Relaxed structures from a DFT study of Al on Sn's site in free-standing monolayer SnSe (puckered)

They can include metastable forms and reference structures, such as a clean host or a free molecule. Learned potentials proposed many of the starting structures, and made any amorphous part.

A slab (AlSe50Sn49, charge +1), relaxed in HSE06:
100
Lattice="20.9809 0 0 0 22.5508 0 0 0 19" pbc="T T F"
Se 2.056 2.625 7.818
Sn 20.869 4.592 8.008
Sn 4.241 22.471 7.984
Sn 8.405 0.009 8.21
Sn 12.59 0.001 8.241
Sn 16.803 0.013 8.242
Sn 0.035 0.075 8.174
Sn 4.126 4.482 8.238
Sn 12.576 4.505 8.203
Sn 16.713 4.532 8.154
Sn 8.405 4.586 8.212
Sn -0.001 9.04 8.223
Sn 4.165 9.041 8.24
Sn 12.595 9.08 8.24
Sn 16.745 9.082 8.192
Sn 20.972 13.547 8.247
Sn 4.191 18.016 8.215
Sn 20.971 18.041 8.236
Se 18.847 2.687 8.315
Se 18.837 7.201 8.336
Sn 8.387 9.046 8.274
Sn 4.181 13.546 8.262
Sn 8.36 13.554 8.283
Sn 12.563 13.558 8.316
Sn 16.802 13.567 8.282
Sn 8.395 18.051 8.269
Sn 12.584 18.075 8.305
Sn 16.773 18.055 8.313
Se 2.087 20.707 8.338
Se 14.667 2.623 8.403
Se 6.306 2.705 8.355
Se 10.463 2.666 8.429
Se 2.099 7.131 8.413
Se 6.25 7.147 8.448
Se 10.505 7.209 8.437
Se 14.666 7.188 8.424
Se 2.078 11.675 8.449
Se 6.306 20.655 8.401
Se 10.441 11.631 8.478
Se 6.293 11.67 8.479
Se 14.669 11.718 8.463
Se 18.884 11.659 8.462
Se 2.088 16.158 8.452
Se 6.29 16.167 8.466
Se 10.499 16.195 8.516
Se 14.674 16.162 8.516
Se 18.857 16.186 8.478
Se 10.481 20.673 8.452
Se 14.698 20.701 8.478
Se 18.945 20.739 8.539
Al 2.321 2.16 10.145
Se 4.079 0.536 10.629
Se 20.857 4.904 10.693
Se 0.373 0.86 10.802
Se 16.771 4.888 10.829
Se 8.351 0.411 10.867
Se 12.575 0.4 10.906
Se 16.848 0.451 10.889
Se 3.501 4.152 10.912
Se 12.606 4.887 10.871
Se 8.411 5.001 10.892
Se 0.006 9.353 10.899
Se 4.158 9.437 10.905
Se 16.782 9.409 10.869
Se 12.606 9.454 10.925
Se 4.186 13.904 10.933
Se 20.97 13.928 10.918
Se 0.024 18.441 10.9
Se 4.17 18.454 10.875
Se 8.361 18.459 10.939
Sn 6.246 2.322 11.013
Sn 18.931 2.427 11.001
Sn 18.829 6.808 11.005
Se 8.294 9.302 10.987
Se 8.377 13.945 10.95
Se 12.536 13.872 11.001
Se 16.792 13.925 10.959
Se 12.596 18.483 10.966
Se 16.794 18.457 10.987
Sn 2.113 20.35 11.028
Sn 10.475 2.261 11.094
Sn 14.711 2.268 11.082
Sn 1.988 6.595 11.05
Sn 10.571 6.793 11.102
Sn 14.688 6.765 11.083
Sn 6.542 7.052 11.099
Sn 18.901 11.245 11.122
Sn 2.064 11.288 11.117
Sn 6.209 11.301 11.145
Sn 10.571 11.329 11.125
Sn 14.73 11.31 11.127
Sn 2.084 15.796 11.125
Sn 6.272 15.801 11.138
Sn 18.898 15.806 11.148
Sn 6.292 20.305 11.077
Sn 10.484 20.35 11.129
Sn 10.459 15.805 11.179
Sn 14.686 15.765 11.174
Sn 18.882 20.278 11.182
Sn 14.682 20.364 11.151

A slab (AlSe50Sn49, net moment 1 μB), relaxed in HSE06:
100
Lattice="20.9809 0 0 0 22.5508 0 0 0 19" pbc="T T F"
Se 2.079 2.617 7.833
Sn 8.368 4.48 7.935
Sn 20.955 4.513 7.891
Se 6.383 7.299 7.871
Sn 4.169 9.014 7.944
Sn 8.451 9.137 7.877
Sn 4.229 22.507 7.855
Sn 12.595 0.017 8.047
Sn 0.066 0.147 8.029
Sn 12.567 4.527 7.991
Sn 16.742 4.528 7.988
Sn 12.582 9.027 7.954
Sn 16.764 9.077 7.975
Sn 0.004 13.533 8.032
Sn 16.817 13.536 8.043
Sn 4.19 13.552 8
Sn 8.401 13.574 7.992
Sn 12.61 13.615 8.04
Sn 4.186 18.042 8.011
Sn 8.404 18.069 8.037
Sn 20.968 18.068 8.035
Sn 8.391 0.023 8.053
Sn 16.814 0.028 8.067
Se 10.492 7.166 8.112
Sn 0.067 8.954 8.069
Sn 12.626 18.09 8.077
Sn 16.824 18.111 8.101
Se 10.473 2.631 8.191
Se 14.669 2.646 8.204
Se 18.857 2.65 8.18
Se 14.676 7.159 8.167
Se 18.846 7.203 8.156
Se 18.909 11.625 8.219
Se 2.094 11.678 8.201
Se 6.296 11.689 8.154
Se 10.527 11.741 8.19
Se 14.684 11.711 8.202
Se 2.08 16.184 8.219
Se 6.295 16.194 8.21
Se 10.512 16.214 8.244
Se 2.087 20.722 8.169
Se 6.306 20.661 8.206
Se 10.482 20.696 8.239
Se 6.254 2.648 8.274
Se 2.153 7.026 8.341
Se 14.737 16.226 8.267
Se 18.876 16.199 8.259
Se 14.695 20.704 8.275
Se 18.936 20.762 8.325
Sn 4.26 4.612 8.636
Al 2.264 2.053 10.138
Sn 6.084 6.587 10.442
Se 4.088 0.454 10.52
Se 12.542 4.926 10.647
Se 20.805 4.897 10.567
Se 8.331 4.964 10.575
Se 4.242 9.391 10.605
Se 8.378 9.381 10.562
Se 12.57 9.41 10.622
Se 16.76 9.422 10.645
Se 8.376 0.379 10.717
Se 12.564 0.424 10.71
Se 16.802 0.45 10.719
Se 0.296 0.749 10.701
Se 16.752 4.907 10.652
Se 0.034 9.36 10.721
Se 0.004 13.905 10.699
Se 4.199 13.915 10.668
Se 8.397 13.933 10.661
Se 12.607 13.948 10.713
Se 16.804 13.905 10.711
Se 0.016 18.443 10.699
Se 4.18 18.436 10.674
Se 8.38 18.448 10.71
Se 12.603 18.46 10.742
Sn 10.427 6.833 10.784
Sn 14.629 6.792 10.833
Sn 18.806 6.823 10.821
Sn 6.296 11.257 10.818
Sn 10.448 11.26 10.84
Se 16.817 18.483 10.779
Sn 2.112 20.334 10.846
Sn 6.258 2.252 10.924
Sn 10.466 2.284 10.861
Sn 14.684 2.299 10.876
Sn 18.898 2.4 10.859
Sn 2.146 11.239 10.86
Sn 18.903 11.247 10.881
Sn 14.664 11.292 10.857
Sn 2.1 15.783 10.883
Sn 6.293 15.784 10.873
Sn 10.494 15.799 10.901
Sn 14.712 15.793 10.922
Sn 18.903 15.778 10.917
Sn 6.299 20.283 10.87
Sn 10.494 20.329 10.908
Sn 14.695 20.353 10.938
Sn 1.979 6.5 11
Sn 18.899 20.308 10.96
Se 3.317 3.945 11.167

A slab (AlSe50Sn49, net moment 1 μB), relaxed in HSE06:
100
Lattice="20.9809 0 0 0 22.5508 0 0 0 19" pbc="T T F"
Se 2.084 2.644 7.832
Sn 4.232 22.529 7.848
Sn 8.367 4.507 7.944
Sn 20.966 4.543 7.901
Se 6.391 7.325 7.901
Sn 8.458 9.162 7.902
Sn 12.601 0.043 8.046
Sn 0.07 0.168 8.023
Sn 12.571 4.556 8.006
Sn 16.75 4.556 7.998
Sn 4.175 9.044 7.966
Sn 12.586 9.051 7.976
Sn 16.769 9.101 7.995
Sn 0.01 13.551 8.043
Sn 4.195 13.571 8.01
Sn 8.408 13.597 8.005
Sn 4.192 18.062 8.005
Sn 8.41 18.089 8.033
Sn 20.971 18.084 8.032
Sn 8.397 0.051 8.051
Sn 16.821 0.056 8.067
Se 10.496 7.19 8.133
Sn 0.068 8.985 8.087
Sn 12.615 13.633 8.052
Sn 16.82 13.555 8.056
Sn 12.632 18.116 8.077
Sn 16.829 18.13 8.099
Se 10.477 2.661 8.199
Se 14.674 2.675 8.211
Se 18.865 2.678 8.181
Se 14.681 7.184 8.187
Se 18.852 7.228 8.174
Se 18.914 11.646 8.234
Se 2.1 11.697 8.219
Se 6.303 11.713 8.169
Se 14.688 11.73 8.222
Se 10.532 11.762 8.211
Se 2.086 16.205 8.218
Se 6.302 16.215 8.211
Se 10.52 16.237 8.245
Se 2.092 20.743 8.162
Se 6.314 20.686 8.196
Se 10.488 20.722 8.235
Se 6.258 2.676 8.279
Se 2.157 7.058 8.348
Se 14.741 16.248 8.269
Se 18.88 16.217 8.263
Se 14.701 20.73 8.271
Se 18.939 20.789 8.324
Sn 4.263 4.643 8.642
Al 2.272 2.073 10.136
Se 4.095 0.47 10.514
Sn 6.094 6.614 10.468
Se 20.817 4.922 10.58
Se 8.336 4.984 10.587
Se 4.249 9.419 10.627
Se 8.385 9.412 10.585
Se 12.575 9.434 10.645
Se 8.38 0.4 10.716
Se 12.571 0.445 10.71
Se 16.81 0.473 10.72
Se 0.303 0.768 10.696
Se 12.549 4.948 10.664
Se 16.759 4.927 10.664
Se 0.039 9.384 10.74
Se 16.766 9.448 10.666
Se 0.011 13.933 10.708
Se 4.205 13.944 10.676
Se 16.809 13.931 10.722
Se 8.403 13.964 10.672
Se 12.611 13.978 10.724
Se 0.019 18.466 10.694
Se 4.187 18.461 10.667
Se 8.385 18.475 10.705
Se 12.61 18.487 10.741
Sn 18.813 6.843 10.838
Sn 10.433 6.852 10.803
Sn 6.302 11.29 10.834
Se 16.823 18.509 10.776
Sn 2.116 20.355 10.84
Sn 6.256 2.272 10.929
Sn 10.47 2.303 10.866
Sn 14.69 2.32 10.882
Sn 18.908 2.423 10.858
Sn 14.637 6.812 10.852
Sn 2.15 11.264 10.879
Sn 10.456 11.289 10.863
Sn 14.668 11.315 10.879
Sn 18.908 11.271 10.897
Sn 2.106 15.812 10.884
Sn 6.298 15.815 10.876
Sn 10.501 15.832 10.904
Sn 14.717 15.822 10.927
Sn 18.908 15.804 10.922
Sn 6.303 20.311 10.861
Sn 10.498 20.357 10.904
Sn 14.703 20.381 10.935
Sn 1.996 6.522 11.005
Sn 18.905 20.333 10.958
Se 3.325 3.961 11.168

A slab (AlSe50Sn49, charge -1), relaxed in HSE06:
100
Lattice="20.9809 0 0 0 22.5508 0 0 0 19" pbc="T T F"
Sn 4.145 0.053 7.215
Sn 8.369 4.348 7.205
Sn 8.292 8.89 7.204
Sn 4.136 8.968 7.244
Sn 12.554 8.996 7.205
Sn 16.758 9.076 7.196
Sn 20.959 9.091 7.231
Sn 4.203 13.521 7.2
Sn 8.369 13.528 7.183
Sn 20.961 13.532 7.196
Sn 12.508 13.551 7.191
Sn 16.714 13.617 7.199
Sn 0.006 18.033 7.243
Sn 16.783 17.989 7.213
Sn 4.197 18.071 7.215
Sn 8.38 18.135 7.182
Sn 12.526 18.228 7.227
Sn 12.655 22.488 7.239
Sn 16.867 0.115 7.342
Sn 8.252 0.22 7.251
Sn 12.619 4.496 7.258
Sn 16.856 4.537 7.307
Sn 0.084 0.09 7.396
Se 6.419 2.395 7.402
Se 10.551 2.591 7.442
Sn 0.138 4.642 7.429
Se 6.206 7.014 7.366
Se 10.466 7.096 7.374
Se 14.684 7.156 7.415
Se 18.828 7.223 7.446
Se 10.432 11.617 7.379
Se 2.114 11.656 7.393
Se 6.301 11.654 7.385
Se 14.588 11.71 7.357
Se 18.846 11.717 7.36
Se 18.898 16.115 7.395
Se 2.107 16.182 7.387
Se 6.299 16.206 7.365
Se 14.734 16.158 7.358
Se 10.461 16.295 7.36
Se 10.646 20.574 7.37
Se 6.207 20.777 7.392
Se 14.745 2.654 7.47
Se 2.061 20.652 7.462
Se 14.829 20.707 7.45
Se 19.015 20.82 7.518
Se 18.988 2.701 7.555
Se 2.013 7.219 7.564
Se 2.413 3.056 7.962
Sn 3.778 4.582 9.779
Se 16.704 9.525 9.843
Se 8.404 13.955 9.832
Se 12.51 13.976 9.843
Se 8.355 18.507 9.842
Se 8.524 0.216 9.918
Se 12.672 0.335 9.911
Se 4.131 0.361 9.885
Se 8.405 4.838 9.877
Se 12.607 4.917 9.91
Se 8.292 9.269 9.875
Se 4.2 9.415 9.89
Se 12.527 9.392 9.867
Se 20.914 9.511 9.88
Se 0.022 13.899 9.864
Se 4.223 13.92 9.858
Se 16.744 13.893 9.868
Se -0.001 18.365 9.915
Se 4.208 18.405 9.882
Se 12.693 18.379 9.895
Se 16.866 18.398 9.884
Se 16.871 0.465 10.004
Al 2.193 1.833 10.042
Se 16.788 4.931 9.962
Se 20.847 5.098 10.041
Sn 6.304 6.579 9.963
Sn 10.504 6.766 10.037
Sn 10.401 11.202 10.026
Sn 6.263 11.251 10.049
Sn 14.622 11.356 10.019
Sn 18.819 11.404 10.029
Sn 2.114 15.777 10.048
Sn 6.308 15.815 10.025
Sn 10.456 15.873 10.017
Sn 14.601 15.869 10.012
Sn 10.425 20.453 10.027
Se 0.164 0.514 10.09
Sn 10.517 2.125 10.102
Sn 14.729 2.274 10.13
Sn 6.068 2.489 10.065
Sn 14.68 6.8 10.082
Sn 18.817 6.931 10.128
Sn 2.081 11.299 10.061
Sn 18.854 15.736 10.057
Sn 2.114 20.244 10.115
Sn 18.909 20.243 10.15
Sn 6.287 20.347 10.055
Sn 14.716 20.255 10.101
Sn 18.945 2.406 10.21
Sn 1.981 6.874 10.261
Se 2.728 3.244 11.818

A slab (AlSe50Sn49, charge -1), relaxed in HSE06:
100
Lattice="20.9809 0 0 0 22.5508 0 0 0 19" pbc="T T F"
Se 1.955 2.441 7.809
Sn 20.969 4.463 7.917
Sn 4.235 22.533 7.874
Sn 0.1 0.21 8.014
Sn 8.369 4.48 8.027
Sn 16.737 4.546 8.031
Se 6.411 7.33 8.03
Sn 4.197 9.009 8.035
Sn 12.567 9.043 8.044
Sn 16.777 9.092 8.045
Sn 8.454 9.16 7.959
Sn 12.579 0.027 8.103
Sn 8.382 0.073 8.125
Sn 12.57 4.537 8.056
Sn 0.103 8.957 8.147
Sn 0.005 13.554 8.097
Sn 4.193 13.559 8.076
Sn 8.405 13.585 8.084
Sn 16.813 13.562 8.117
Sn 12.621 13.653 8.112
Sn 4.188 18.062 8.058
Sn 8.402 18.083 8.101
Sn 20.96 18.095 8.078
Sn 16.805 22.508 8.096
Se 10.504 2.62 8.234
Se 14.667 2.66 8.241
Se 18.827 2.652 8.186
Se 10.496 7.18 8.208
Se 14.677 7.183 8.226
Se 18.857 7.217 8.198
Se 6.292 11.695 8.239
Sn 12.622 18.086 8.152
Sn 16.832 18.161 8.155
Se 2.1 20.742 8.163
Se 6.318 20.677 8.232
Se 6.281 2.666 8.306
Se 2.089 11.703 8.266
Se 14.692 11.734 8.278
Se 18.905 11.652 8.284
Se 10.544 11.786 8.269
Se 2.087 16.202 8.261
Se 6.294 16.213 8.269
Se 10.493 16.21 8.317
Se 14.711 16.233 8.343
Se 18.878 16.229 8.305
Se 18.838 20.643 8.337
Se 10.466 20.72 8.292
Se 14.664 20.677 8.323
Se 2.16 7.027 8.383
Sn 4.407 4.779 8.778
Al 2.226 2.017 10.132
Se 4.088 0.458 10.529
Se 20.812 4.869 10.59
Sn 6.083 6.563 10.631
Se 8.422 9.435 10.632
Se 16.8 0.431 10.74
Se 0.256 0.708 10.708
Se 8.361 4.903 10.662
Se 12.553 4.93 10.711
Se 16.756 4.916 10.693
Se 4.219 9.388 10.692
Se 12.583 9.432 10.706
Se 16.77 9.427 10.711
Se 4.194 13.94 10.739
Se 0.021 18.47 10.735
Se 4.175 18.469 10.714
Se 8.369 0.4 10.789
Se 12.576 0.423 10.76
Se 0.023 9.383 10.792
Se 0.001 13.939 10.757
Se 8.379 13.947 10.751
Se 16.81 13.944 10.779
Se 12.602 13.965 10.786
Se 8.367 18.475 10.768
Se 12.575 18.471 10.813
Se 16.782 18.46 10.844
Sn 2.107 20.38 10.843
Sn 6.233 2.329 10.944
Sn 10.458 2.297 10.903
Sn 14.692 2.29 10.905
Sn 18.899 2.388 10.861
Sn 10.403 6.804 10.871
Sn 14.635 6.802 10.885
Sn 18.836 6.804 10.852
Sn 2.15 11.243 10.922
Sn 6.298 11.241 10.898
Sn 10.461 11.3 10.918
Sn 14.67 11.301 10.925
Sn 18.907 11.262 10.941
Sn 2.095 15.815 10.923
Sn 6.282 15.807 10.929
Sn 6.29 20.325 10.893
Sn 2.037 6.443 11.03
Sn 10.492 15.805 10.971
Sn 14.708 15.824 10.987
Sn 18.901 15.819 10.96
Sn 14.675 20.348 10.986
Sn 18.864 20.307 10.966
Sn 10.472 20.364 10.956
Se 3.26 3.881 11.191

A slab (AlSe50Sn49, charge -2, net moment 1 μB), relaxed in HSE06:
100
Lattice="20.9809 0 0 0 22.5508 0 0 0 19" pbc="T T F"
Sn 0.016 9.091 7.238
Sn 16.776 9.095 7.238
Sn 4.138 0.086 7.257
Sn 8.27 0.209 7.302
Sn 8.373 4.371 7.34
Sn 0.108 4.499 7.344
Sn 12.607 4.521 7.33
Sn 16.816 4.551 7.331
Sn 4.205 8.923 7.328
Sn 8.276 8.896 7.334
Sn 12.54 9.026 7.285
Sn 0.019 13.534 7.265
Sn 4.219 13.537 7.279
Sn 8.383 13.565 7.276
Sn 12.543 13.608 7.259
Sn 16.744 13.642 7.276
Sn 16.823 18.026 7.308
Sn 0.008 18.073 7.311
Sn 4.2 18.111 7.294
Sn 8.383 18.163 7.28
Sn 12.547 18.219 7.323
Sn 12.667 22.473 7.313
Sn 16.878 0.054 7.392
Se 6.471 2.37 7.446
Se 18.84 7.242 7.433
Se 10.473 11.694 7.443
Se 18.883 11.726 7.412
Se 14.621 11.75 7.426
Se 6.297 16.245 7.446
Se 14.783 16.171 7.441
Sn 0.11 0.214 7.471
Se 10.57 2.603 7.515
Se 14.724 2.677 7.512
Se 18.914 2.664 7.548
Se 10.467 7.129 7.489
Se 2.043 7.212 7.464
Se 14.683 7.186 7.456
Se 2.147 11.66 7.46
Se 6.313 11.688 7.471
Se 18.935 16.143 7.469
Se 2.116 16.22 7.458
Se 10.459 16.299 7.451
Se 10.679 20.55 7.452
Se 2.058 20.723 7.498
Se 14.814 20.665 7.527
Se 6.235 20.78 7.468
Se 18.989 20.802 7.593
Se 6.249 7.011 7.651
Se 2.167 2.722 7.789
Sn 3.943 4.557 9.662
Se 4.091 0.38 9.925
Se 20.858 5.019 9.948
Se 12.565 9.439 9.932
Se 16.737 9.52 9.887
Se 20.964 9.466 9.897
Se 0.05 13.907 9.928
Se 16.802 13.901 9.94
Se 4.224 13.954 9.933
Se 8.4 13.978 9.927
Se 12.547 14.013 9.912
Se 8.362 18.529 9.94
Se 8.562 0.208 9.968
Se 12.693 0.342 9.975
Se 16.856 0.469 10.046
Al 2.153 1.885 10.04
Se 8.451 4.807 10.012
Se 12.61 4.941 9.981
Se 16.786 4.955 9.979
Se 4.219 9.397 9.974
Se 8.378 9.402 9.969
Se 0.014 18.412 9.975
Se 12.708 18.354 9.991
Se 16.871 18.391 9.981
Se 4.203 18.453 9.954
Sn 6.012 2.471 10.108
Sn 2.059 6.741 10.138
Sn 10.464 6.749 10.149
Sn 14.679 6.83 10.119
Sn 18.872 6.895 10.101
Sn 2.11 11.259 10.122
Sn 6.283 11.266 10.132
Sn 10.444 11.29 10.098
Sn 14.654 11.363 10.08
Sn 18.871 11.375 10.07
Sn 18.891 15.744 10.127
Sn 2.118 15.805 10.113
Sn 6.302 15.842 10.101
Sn 10.476 15.886 10.103
Sn 14.644 15.897 10.091
Sn 6.289 20.38 10.122
Sn 10.425 20.476 10.107
Se 0.132 0.531 10.181
Sn 10.528 2.141 10.168
Sn 14.733 2.284 10.169
Sn 18.931 2.42 10.221
Sn 14.723 20.24 10.179
Sn 2.109 20.311 10.152
Sn 18.904 20.272 10.208
Sn 6.262 6.517 10.282
Se 2.745 3.351 11.762

A slab (AlSe50Sn49, charge +1), relaxed in rev-vdW-DF2:
100
Lattice="21.3365 0 0 0 21.9672 0 0 0 19" pbc="T T F"
Se 2.11 2.525 7.835
Sn 4.326 21.965 7.972
Sn 21.258 4.546 8.064
Sn 0.049 0.14 8.186
Sn 8.56 0.096 8.227
Sn 4.227 4.451 8.22
Sn 8.552 4.51 8.217
Sn 12.81 4.473 8.242
Sn 17.037 4.489 8.198
Sn -0.002 8.891 8.226
Sn 17.048 8.907 8.228
Sn 4.273 17.627 8.224
Sn 21.329 17.655 8.242
Sn 12.813 0.086 8.262
Sn 17.082 0.089 8.258
Se 6.405 2.578 8.296
Se 19.192 2.571 8.283
Se 2.134 6.935 8.332
Se 19.169 6.967 8.306
Sn 4.251 8.882 8.251
Sn 8.53 8.869 8.302
Sn 12.813 8.891 8.269
Sn 0.004 13.268 8.263
Sn 4.266 13.268 8.268
Sn 8.511 13.272 8.297
Sn 12.791 13.278 8.328
Sn 17.083 13.284 8.297
Sn 8.554 17.652 8.269
Sn 12.802 17.685 8.316
Sn 17.077 17.673 8.325
Se 2.132 20.126 8.272
Se 6.423 20.094 8.334
Se 14.928 2.528 8.365
Se 10.663 2.555 8.372
Se 6.349 6.901 8.411
Se 14.931 6.949 8.379
Se 10.673 6.966 8.392
Se 2.124 11.334 8.382
Se 6.408 11.334 8.419
Se 10.631 11.289 8.427
Se 19.201 11.326 8.396
Se 14.91 11.369 8.415
Se 2.127 15.714 8.381
Se 6.409 15.711 8.397
Se 19.176 15.733 8.411
Se 10.664 20.108 8.397
Se 14.945 20.129 8.422
Se 10.681 15.737 8.453
Se 14.932 15.715 8.453
Se 19.253 20.157 8.475
Al 2.393 2.124 10.191
Se 4.149 0.47 10.678
Se 21.278 4.746 10.783
Se 8.504 0.372 10.935
Se 0.434 0.81 10.872
Se 3.645 4.11 10.934
Se 17.085 4.716 10.92
Se 8.536 4.779 10.944
Se 0.01 9.089 10.949
Se 17.07 9.134 10.945
Se 4.254 17.946 10.93
Se 12.794 0.352 10.979
Se 17.124 0.384 10.961
Sn 6.376 2.33 11.005
Sn 19.256 2.401 11.004
Se 12.82 4.73 10.959
Sn 2.043 6.579 11.031
Sn 19.211 6.685 11.028
Se 8.437 9.031 11.049
Se 4.245 9.148 10.964
Se 12.811 9.145 10.997
Se 4.258 13.518 10.985
Se 8.53 13.544 11.012
Se 17.076 13.531 11.019
Se 21.334 13.533 10.979
Se 0.017 17.937 10.953
Se 8.502 17.948 10.989
Se 12.812 17.958 11.028
Sn 2.162 19.911 11.007
Sn 10.67 2.285 11.086
Sn 14.972 2.279 11.086
Sn 10.725 6.667 11.104
Sn 14.96 6.662 11.087
Sn 6.577 6.837 11.102
Sn 19.223 11.045 11.105
Sn 2.129 11.068 11.1
Sn 6.326 11.084 11.134
Sn 10.742 11.095 11.122
Sn 14.976 11.069 11.128
Se 12.756 13.492 11.057
Sn 2.125 15.473 11.1
Sn 6.395 15.467 11.117
Sn 19.231 15.47 11.129
Se 17.09 17.949 11.053
Sn 6.421 19.846 11.053
Sn 10.678 19.89 11.117
Sn 14.932 19.911 11.14
Sn 14.943 15.44 11.155
Sn 10.647 15.469 11.164
Sn 19.189 19.825 11.165

A slab (AlSe50Sn49, net moment 1 μB), relaxed in rev-vdW-DF2:
100
Lattice="21.3365 0 0 0 21.9672 0 0 0 19" pbc="T T F"
Sn 4.298 0.02 7.805
Se 2.137 2.525 7.823
Se 6.488 7.041 7.799
Sn 8.495 4.444 7.914
Sn 21.327 4.486 7.904
Sn 4.259 8.858 7.918
Sn 8.572 8.921 7.859
Sn 8.521 0.108 8.021
Sn 12.802 0.093 8.017
Sn 17.093 0.095 8.026
Sn 0.078 0.183 7.994
Sn 12.788 4.479 7.971
Sn 17.047 4.477 7.978
Se 10.668 6.912 8.029
Sn 0.035 8.816 8.035
Sn 12.789 8.855 7.952
Sn 17.054 8.897 7.96
Sn 0.004 13.249 8.011
Sn 4.266 13.262 7.974
Sn 8.546 13.278 7.972
Sn 12.816 13.305 8.008
Sn 17.083 13.255 8.021
Sn 4.261 17.633 7.978
Sn 8.552 17.657 7.993
Sn 12.833 17.691 8.044
Sn 21.321 17.662 7.998
Se 10.651 2.533 8.084
Se 14.926 2.53 8.102
Se 19.198 2.54 8.082
Se 14.926 6.922 8.075
Se 19.164 6.961 8.075
Se 2.126 11.322 8.092
Se 6.401 11.335 8.057
Se 19.216 11.285 8.117
Se 10.709 11.373 8.089
Se 14.917 11.351 8.109
Se 2.114 15.716 8.109
Se 6.406 15.715 8.096
Se 10.683 15.746 8.136
Se 19.185 15.722 8.145
Sn 17.108 17.7 8.065
Se 2.126 20.112 8.064
Se 6.41 20.087 8.09
Se 10.643 20.126 8.128
Se 6.335 2.549 8.185
Se 2.173 6.841 8.216
Se 14.976 15.76 8.16
Se 14.935 20.129 8.155
Se 19.247 20.166 8.204
Sn 4.304 4.561 8.623
Al 2.311 1.985 10.163
Se 4.151 0.37 10.524
Sn 6.223 6.531 10.455
Se 21.207 4.749 10.615
Se 8.468 4.77 10.614
Se 4.306 9.099 10.629
Se 8.491 9.061 10.589
Se 8.504 0.344 10.735
Se 12.769 0.366 10.731
Se 17.082 0.378 10.731
Se 0.327 0.672 10.719
Se 12.775 4.741 10.681
Se 17.059 4.722 10.692
Sn 10.609 6.686 10.746
Se 0.017 9.083 10.739
Se 12.778 9.107 10.667
Se 17.033 9.139 10.672
Se 0.002 13.498 10.724
Se 4.265 13.506 10.689
Se 8.545 13.518 10.687
Se 12.806 13.536 10.728
Se 17.072 13.501 10.735
Se 4.264 17.902 10.689
Se 8.514 17.924 10.713
Se 21.333 17.909 10.709
Sn 10.639 2.3 10.798
Sn 14.929 2.298 10.817
Sn 19.207 2.375 10.798
Sn 14.895 6.677 10.786
Sn 19.166 6.697 10.794
Sn 2.171 11.018 10.799
Sn 6.392 11.022 10.771
Sn 10.603 11.009 10.786
Sn 19.204 11.036 10.829
Sn 14.909 11.058 10.815
Sn 2.133 15.443 10.822
Sn 6.4 15.434 10.807
Sn 10.673 15.446 10.842
Se 12.81 17.939 10.755
Se 17.104 17.965 10.792
Sn 6.42 19.811 10.799
Sn 2.149 19.853 10.788
Sn 10.668 19.869 10.839
Sn 6.355 2.273 10.884
Sn 2.032 6.485 10.934
Sn 14.934 15.442 10.862
Sn 19.22 15.437 10.854
Sn 19.2 19.841 10.889
Sn 14.939 19.895 10.866
Se 3.395 3.866 11.201

A slab (AlSe50Sn49, charge -1), relaxed in rev-vdW-DF2:
100
Lattice="21.3365 0 0 0 21.9672 0 0 0 19" pbc="T T F"
Sn 4.293 0.025 7.785
Se 2.051 2.408 7.791
Sn 0.098 0.201 7.948
Sn 0.013 4.431 7.898
Se 6.515 7.046 7.92
Sn 8.581 8.923 7.882
Sn 8.506 0.137 8.041
Sn 12.784 0.096 8.014
Sn 17.092 0.058 8.012
Sn 8.479 4.442 7.963
Sn 12.791 4.476 7.981
Sn 17.05 4.473 7.978
Sn 4.287 8.826 7.964
Sn 12.785 8.853 7.973
Sn 17.071 8.887 7.967
Sn 0.009 13.238 8.011
Sn 4.272 13.248 7.986
Sn 8.568 13.274 7.991
Sn 12.836 13.316 7.994
Sn 17.088 13.251 8.024
Sn 4.266 17.633 7.968
Sn 8.553 17.657 7.99
Sn 12.845 17.688 8.046
Sn 17.121 17.718 8.041
Sn 21.316 17.661 7.985
Se 2.141 20.097 8.022
Se 10.664 2.518 8.083
Se 14.919 2.529 8.087
Se 19.175 2.516 8.051
Se 10.674 6.91 8.057
Se 14.928 6.919 8.075
Se 19.172 6.954 8.077
Sn 0.07 8.786 8.069
Se 2.129 11.318 8.097
Se 6.398 11.323 8.068
Se 14.928 11.344 8.112
Se 19.219 11.279 8.122
Se 10.733 11.396 8.1
Se 2.116 15.708 8.09
Se 6.41 15.713 8.084
Se 10.67 15.731 8.127
Se 19.192 15.717 8.125
Se 6.412 20.082 8.067
Se 10.623 20.137 8.117
Se 14.913 20.102 8.133
Se 6.348 2.555 8.184
Se 2.184 6.808 8.229
Se 14.961 15.76 8.154
Se 19.18 20.092 8.164
Sn 4.402 4.67 8.725
Al 2.271 1.925 10.134
Se 4.151 0.351 10.495
Se 21.209 4.714 10.605
Sn 6.158 6.467 10.597
Se 8.548 9.11 10.595
Se 12.775 0.352 10.726
Se 17.072 0.355 10.712
Se 0.286 0.611 10.686
Se 8.487 4.724 10.655
Se 12.776 4.735 10.69
Se 17.064 4.711 10.69
Se 4.299 9.079 10.665
Se 12.795 9.105 10.683
Se 17.037 9.124 10.676
Se 0 13.496 10.72
Se 4.264 13.51 10.696
Se 8.538 13.515 10.702
Se 12.814 13.545 10.711
Se 17.077 13.516 10.73
Se 4.262 17.897 10.676
Se 8.505 17.924 10.707
Se 21.334 17.911 10.691
Sn 2.15 19.856 10.746
Se 8.497 0.337 10.757
Sn 10.623 2.296 10.794
Sn 14.929 2.284 10.796
Sn 19.214 2.358 10.765
Sn 10.589 6.667 10.768
Sn 14.901 6.673 10.782
Sn 19.191 6.668 10.789
Se 0.012 9.088 10.765
Sn 2.176 10.999 10.803
Sn 6.41 10.995 10.778
Sn 10.623 11.031 10.801
Sn 14.919 11.049 10.813
Sn 19.218 11.025 10.831
Sn 2.132 15.442 10.799
Sn 6.398 15.436 10.793
Sn 10.685 15.44 10.829
Sn 19.216 15.444 10.83
Sn 14.941 15.456 10.848
Se 12.794 17.936 10.753
Se 17.088 17.942 10.774
Sn 6.413 19.821 10.773
Sn 19.181 19.829 10.842
Sn 10.648 19.885 10.824
Sn 14.927 19.886 10.841
Sn 6.329 2.325 10.869
Sn 2.111 6.404 10.939
Se 3.332 3.772 11.215
